cubic Rb2KFeF6 | r2SCAN+U (remark: the magnetic order is undecided) | net moment: 0.50 μB per atom
KNaMg2H3F3 in R32 | r2SCAN | net moment: 0.00 μB per atom
CsMnBr3 in P6_3/mmc | r2SCAN+U+rVV10 | net moment: 0.00 μB per atom
ordered Mg0.5Hg0.5Se in I-42d | r2SCAN | net moment: 0.00 μB per atom
Cs2TeCl in C2/m | r2SCAN+rVV10 | net moment: 0.00 μB per atom
Ca2MgSi3N6 in P1 | PBE | net moment: 0.00 μB per atom
NaTl2GaSb2 in Ibam | r2SCAN+rVV10 | net moment: 0.00 μB per atom
ordered Rb0.5Na0.5Br in R-3m | r2SCAN | net moment: 0.00 μB per atom
ordered Ga0.5Al0.5N in P3m1 | r2SCAN+D4 | net moment: 0.00 μB per atom
YGe2 in Cmmm | r2SCAN | net moment: 0.00 μB per atom
NdRe6Si2 in P4/mmm | r2SCAN (remark: 4f moments left out) | net moment: 0.00 μB per atom
KPdIO6 in P312 | r2SCAN+rVV10 | net moment: 0.00 μB per atom
K2Mg(SeO3)2 in R-3m | r2SCAN | net moment: 0.00 μB per atom
BiSeCl in Pnma | r2SCAN+D4 | net moment: 0.00 μB per atom
Cu2Be in P-3m1 | r2SCAN | net moment: 0.00 μB per atom
SiSeS in I4_122 | r2SCAN+rVV10 | net moment: 0.00 μB per atom
Sr2Sb in I4/mmm | r2SCAN | net moment: 0.00 μB per atom
Pb2SBr2 in P-3m1 | r2SCAN+rVV10 | net moment: 0.00 μB per atom
Ta4NiSi in I422 | LDA | net moment: 0.00 μB per atom
ScRh2Al in Fm-3m | PBEsol | net moment: 0.00 μB per atom
Sc2WO6 in P4_2/mnm | r2SCAN | net moment: 0.00 μB per atom
hexagonal La2O2S in P-3m1 | r2SCAN+rVV10 | net moment: 0.00 μB per atom
Cu2MgHfSe4 in P-3m1 | r2SCAN | net moment: 0.00 μB per atom
BaGaHfN3 in Cmcm | r2SCAN | net moment: 0.00 μB per atom
CsLiMoO4 in Cm | r2SCAN+rVV10 | net moment: 0.00 μB per atom
Hf3IrAu2Al3 in P3m1 | r2SCAN | net moment: 0.00 μB per atom
HBO2 in P2_1 | r2SCAN | net moment: 0.00 μB per atom
TaMoSe3Br in P3m1 | r2SCAN+D4 | net moment: 0.00 μB per atom
ScZrTi2Ni2 in Pmc21 | r2SCAN | net moment: 0.00 μB per atom
LiZn2Ge in Fm-3m | r2SCAN | net moment: 0.00 μB per atom
Li2TcCl6 in P-31m | r2SCANh | net moment: 0.00 μB per atom
Ba2LaVO6 in Cmc2_1 | PBEsol | net moment: 0.00 μB per atom